Calculated properties

According to r²SCAN, vacancy-assisted Na migration in tantalum nitride (P6̄2m) (on Ta's site, paired with a vacancy of Ta) (remark: not checked against measurements; activation energies built on it missed their lab check) has a migration barrier (within the (001) plane) of 4.00 eV, a upper bound on the migration barrier (in all three dimensions) of 4.45 eV and a top of the highest hop in which the guest moves (above the lowest guest-vacancy pair) of 1.36 eV.